Calculated properties

monoclinic AgCu2Sn (space group P2_1/m)
functional: PET-OMAD-S (machine-learned potential)
volume: 15 Å³/atom